Computed values

| Formula | Space group | System | Theory | Result |
|---|---|---|---|---|
| FeNiB2 | Pmc21 | - | GGA-PBEsol | cell length a 3.039 Å; lattice parameter b 3.902 Å; cell length c 5.179 Å; density 7.363 g/cm3; ⟨d_NN⟩ 1.950 Å; smallest interatomic separation 1.835 Å |
| GaAl2N3 | R3, rhombohedral | - | PET-OMAD-S+D3(BJ) (machine-learned potential) | cell volume per atom 10.6 Å^3/atom |
| CuAl3(010) surface | C2/m, monoclinic | 6.9 Å film | GGA-PBEsol | ⟨d_NN⟩ 2.616 Å; slab thickness d between the centres of the outermost atoms 5.650 Å; smallest interatomic separation 2.497 Å |
| InGaAsSb | Pmm2 | - | GGA-PBE | formation energy from the elements -0.17 eV per atom |
| YInAl2O6 | R3, rhombohedral | - | GGA-PBE | average electron effective mass 0.38 m0 |
| Au2CuSn3 | R-3c, rhombohedral | indium-for-gold substitution, 25% In | GGA-PBEsol | electronic DOS in a window of about ±0.4 eV centered on the Fermi energy 0.387 states/eV per atom |
| CoPtNi2Si4 | Pm, monoclinic | - | GGA-PBEsol | electronic DOS in a window of about ±0.4 eV centered on the Fermi energy 0.290 states/eV per atom |
| RuRhCo2 | P4/mmm, tetragonal | - | optB88-vdW | electronic DOS in a window of about ±0.2 eV centered on the Fermi energy 1.353 states/eV per atom; mean carrier speed at the Fermi energy 3.273 10⁵ m/s; spin polarisation near the Fermi level -18.65 %; maximum local spin moment 1.041 μ_B |